DFT results

- Sn3Ge5S2Se4Te2 in I4mm: r2SCAN (remark: doubtful: it includes the strain energy of another functional's geometry) energy of mixing from Sn4SSe2Te and Ge4SSe2Te in the P4mm structure -10.21 meV/atom